## the reaction Rh(C2H4)2(Cp)* + H* → Rh(C2H4)2* + CpH* on Rh(211) precovered with 11.2 H per nm², 1.78 nm² cell
optB88-vdW//rev-vdW-DF2 results
remark: the same calculation in rev-vdW-DF2 missed its lab check on clean surfaces' barriers; an adsorbate's ring lies on the surface, and has nearly left its metal; an adsorbed state may be short-lived; only an estimate, as no saddle converged
activation barrier from reactants adsorbed at infinite separation: 0.64 eV

## reaction Mo(PhMe)2* + O* → Mo(cyclo[C(CH2)CHCHCHCHCH])(PhMe)* + OH* on Mo(110) precovered with 9.1 O per nm², 1.75 nm² cell
optB88-vdW//rev-vdW-DF2 results
remark: the same calculation in rev-vdW-DF2 missed its lab check on clean surfaces' barriers; includes a transfer of charge that depends on the cell, and is probably overstated; the barrier may be too high, as the path starts above the reactants' lowest state
activation barrier from reactants adsorbed at infinite separation: 2.09 eV